Simulation summary

crystal  symmetry  method  result
Sc₅WRu₆  Cmmm  r²SCAN  elastic constant (C44) 71.5 GPa; elastic constant (C55) 68.7 GPa; elastic constant (C66) 113 GPa
Nb₆CrGa  Pm3̄  r²SCAN  magnetic moment 0.11 μB/atom